Simulation summary

Compound; System; Functional; Remark; Average polar displacement of Mg along a [Å]; Mean Mg polar displacement along the b axis [Å]; Mean polar displacement Δ_Mg along c [Å]; Ionic polarization P_ion (nominal charges) [μC cm⁻²]
rocksalt MgO/BeO (111) superlattice; 4 and 2 cation planes in turn, stress-free, space group Cm, pseudocubic axes a ≤ b ≤ c; DFT-LDA; "not checked against measurements; the rock-salt cell is partly reconstructed; functionals give different space groups"; 0.038; 0.127; 0.003; 44.1
rock-salt MgO with 2 Be for Mg in 16 formula units; one quasi-random cell, (111) film clamped to the lattice of TiN, space group P1, pseudocubic axes a ≤ b ≤ c; DFT-LDA; "not checked against measurements; includes local shifts around the defects"; 0.026; 0.026; 0.011; 19.5
Be-alloyed rock-salt MgO containing 2 Be in place of Mg per 16 formula units; one fully relaxed SQS supercell, Cm symmetry, apc ≤ bpc ≤ cpc; DFT-LDA; "not checked against measurements; includes local shifts around the defects"; 0.025; 0.025; 0.010; 18.8
rock-salt MgO with 1 Be for Mg in 16 formula units; (001) film clamped to the lattice of TiN, space group Cm, pseudocubic axes a ≤ b; r2SCAN+rVV10; "not checked against measurements; includes local shifts around the defects"; 0.020; 0.020; 0.015; 12.0
rock-salt MgO with 5 Be for Mg in 16 formula units; lowest arrangement found, stress-free, space group P1, pseudocubic axes a ≤ b ≤ c; DFT (PBEsol); "not checked against measurements; the rock-salt cell is probably only metastable; includes local shifts around the defects"; 0.044; 0.050; 0.087; 66.9
rock-salt MgO with 4 Be for Mg in 16 formula units; one quasi-random cell, (111) film clamped to the lattice of TiN, space group P1, pseudocubic axes a ≤ b ≤ c; r2SCAN+rVV10; "not checked against measurements; for one orientation of the dopants; includes local shifts around the defects"; 0.048; 0.055; 0.076; 53.7